Computed values

[r2SCAN+rVV10] La2GeTe4(100) surface in C2/m, no. 12 (remark: may be polar): specific surface energy = 0.46 J/m²
[DFT (r2SCAN)] CaAg3Ga2 in Cmmm, (041) surface: specific surface energy = 0.96 J/m²
[DFT (r2SCAN)] In4NiSr(112) surface in Cmcm, no. 63, spin polarization neglected: specific surface energy = 0.76 J/m²
[DFT (r2SCAN)] HgMg3O4(010) surface in Cm, no. 8: specific surface energy = 1.11 J/m²
[r2SCAN+rVV10] Sc2Si(102) surface in Pnma, no. 62: specific surface energy = 1.68 J/m²
[DFT (r2SCAN)] AlInTe2(110) surface in I4/mcm, no. 140: specific surface energy = 0.13 J/m²
[DFT (r2SCAN)] KMnTe2 in I-4m2, (114) surface: specific surface energy = 0.13 J/m²
[DFT (r2SCAN)] Ca3Bi4 in Cmcm, (113) surface (remark: perhaps lowered by a distortion): specific surface energy = 0.39 J/m²
[DFT (r2SCAN)] AuLi6(010) surface in Cmcm, no. 63: specific surface energy = 0.55 J/m²
[DFT (r2SCAN)] HgAg2GeTe3S(011) surface in P1, no. 1: specific surface energy = 0.22 J/m²
[r2SCAN+rVV10] Zn2MgSe3(100) surface in Cmc21, no. 36: specific surface energy = 0.49 J/m²
[r2SCAN+rVV10] VPaO5(001) surface in Pbcm, no. 57: specific surface energy = 1.07 J/m²
[DFT (r2SCAN)] CuScGe(20-21) surface in P-62m, no. 189: specific surface energy = 1.52 J/m²
[DFT (r2SCAN)] Ga3Y(10-12) surface in P63/mmc, no. 194: specific surface energy = 1.14 J/m²
[DFT (PBEsol)] molybdenum sesquisulfide(10-1) surface in P21/m, no. 11: specific surface energy = 0.33 J/m²
[DFT (r2SCAN)] Al2Hf5C3(10-11) surface in R-3m, no. 166: specific surface energy = 2.26 J/m²
[DFT (r2SCAN)] TmInB2O6(11-26) surface in R-3, no. 148 (remark: perhaps lowered by a distortion): specific surface energy = 1.16 J/m²
[DFT (r2SCAN)] Nb2Ba2O7(010) surface in P-1, no. 2: specific surface energy = 0.37 J/m²
[r2SCAN+rVV10] Bi3NdS6(100) surface in P21/m, no. 11: specific surface energy = 0.44 J/m²
[DFT (r2SCAN)] Al3GaP4(110) surface in P-43m, no. 215: specific surface energy = 1.01 J/m²
[DFT (r2SCAN)] Pd12Mn3Ta(100) surface in P4/mmm, no. 123: specific surface energy = 1.83 J/m²
[DFT (r2SCAN)] SnNbTi2(110) surface in Cmcm, no. 63: specific surface energy = 1.61 J/m²
[DFT (r2SCAN)] ScMnBi2O6(010) surface in P-1, no. 2: specific surface energy = 0.79 J/m²
[DFT (r2SCAN)] SrFeTeO6 in C2, (132) surface (remark: may be polar): specific surface energy = 1.11 J/m²